DFT results

PET-MAD-S 1.6 (machine-learned potential) predicts that YLaNa₂S₄ [I-4m2] has a bulk modulus B of 51 GPa.